DFT results

- the gas-phase addition Ta((CH3)3CN)(N(CH3)2)3 + SiH4 → TaH(SiH3NC(CH3)3)(N(CH3)2)3: r²SCAN-D4//ωB97X-D3(BJ) (remark: not checked against measurements) enthalpy of the singlet transition state relative to the separated reactants at 298 K 35.7 kJ/mol